| crystal | space group | case | method | mean density of states in a window of roughly ±0.4 eV centred on E_F [states/eV per atom] |
|---|---|---|---|---|
| fluorite-type Al2Cu | Fm-3m | - | PBEsol+D3(BJ) | 0.276 |
| LiMg7 | P-6m2 | Ag_{Mg} (site 1 of 4), 1 in 28 | DFT-PBEsol | 0.389 |